{"compound": "cubic Au", "space_group": "Fm-3m", "system": "off-center N on the Au site", "method": "PBEsol", "remark": "not checked against measurements", "formation energy above that of the most favorable N site [eV]": 0.37}
{"compound": "polar Pca2₁ Hf0.75Zr0.25O2 containing Sr on 6.25% of cation sites together with compensating O-site vacancies on 3.12% of O sites", "system": "zero external stress, random alloy modelled by one Hf23Zr7Sr2O62 SQS", "method": "HSE06", "remark": "not checked against measurements", "average high-frequency dielectric constant ε∞": 4.37}
{"compound": "amorphous HfO2 with 6.7 OH per 100 Å² of surface", "system": "reaction O-H* + Hf(NEtMe)4 → O-Hf(NEtMe)3* + HNEtMe (Hf(NEtMe)4 = tetrakis(ethylmethylamido)hafnium) at a full inhibitor layer of butylphosphonic acid (bound by BuPO3H2 + OH* → PC4H10O3* + H2O; 3.3 per nm²), 1.19 nm² supercell, gas pressure 10 Pa", "method": "transition-state theory on HSE06-D3(BJ)//r2SCAN+rVV10", "remark": "not checked against measurements; a structure isn't fully relaxed; from a constrained structure, not a true saddle; one patch of a glass that a learned potential made; other bonds change too; with estimated vibrations", "log10(k/s⁻¹) from the adsorbed state at 250 °C": -34.5}
{"compound": "bare (100) face of TiN", "system": "bis(ethylcyclopentadienyl)ruthenium adsorbed on a full inhibitor layer of pyrrole (bound by pyrrole → C4H4N* + ½ H2; 3.9 per nm²), less one molecule per cell,, 1.78 nm² periodic slab model", "method": "optB88-vdW//r2SCAN+rVV10", "remark": "not checked against measurements; the adsorbed precursor has a lower state, perhaps behind a barrier; the inhibitors move aside, over an unknown barrier", "molecular E_ads, negative for exothermic adsorption [eV]": -1.32}
{"compound": "H_fcc/Ru(0001) at θ_H = 1", "system": "surface Ru atom (bonded to 2 H and 9 Ru; level with the adsorbate-free surface's top heavy atom; one of 2 alike) beside reacted CF2 (turned into CHF2 (with H from the slab, on Ru)), coverage 0.99 × 10¹⁴ cm⁻²", "method": "r2SCAN+rVV10", "remark": "other products may be lower", "shortest Ru–H bond length [Å]": 1.88, "maximum Ru–H bond length [Å]": 1.90, "d_min(Ru–Ru) [Å]": 2.56, "d_max(Ru–Ru) [Å]": 2.71}
{"compound": "gaseous BH2(CF3)⁻", "system": "doublet, anion of: (trifluoromethyl)borane", "method": "ωB97X-D3(BJ)", "r(B-H) (center to ligand) [Å]": 1.207, "R_B–C [Å]": 1.590, "angle between the B–C and B–H bonds [deg]": 117, "hydrogen–boron–hydrogen angle [deg]": 122}
{"compound": "gadolinium-doped GaN, hexagonal BN-like polymorph with planarity enforced, 16.7% cation-site doping", "system": "on a wurtzite-phase (0001) template at 0% epitaxial strain, single quasirandom Ga40Gd8N48 supercell", "method": "r2SCAN+rVV10", "remark": "the same calculation in HSE06 missed its lab check; 4f levels left out", "calculated band-gap energy (counting any defect levels) [eV]": 2.03}
{"compound": "Ir", "space_group": "Fm-3m", "system": "free-standing 0.67 nm thick (111) film, 3 atomic layers, with 7.8 H atoms/nm² adsorbed in an ordered layer on the top face, 300 K, current along [10-1]", "method": "r2SCAN", "remark": "not checked against measurements", "G_ball/W [G₀/nm]": 12.9, "conductance per unit cross-section in the ballistic limit [×10¹⁵ S/m²]": 1.50, "ratio of ballistic conductance per cross-sectional area to that of the bulk": 0.748, "conductivity ratio σ/σ_bulk assuming equal, constant relaxation times": 0.589, "fraction of the adsorbate-free film's ballistic conductance along the same lattice direction": 0.713}